Calculated properties

r2SCAN+rVV10 predicts that Sn on Se's site in monoclinic As2Se3 (P21/c) (on the 4e site with 2 As neighbours at a mean 2.41 Å) has a local magnetic moment on the Sn atom in charge state -1, within its PAW sphere of 0.03 μ_B.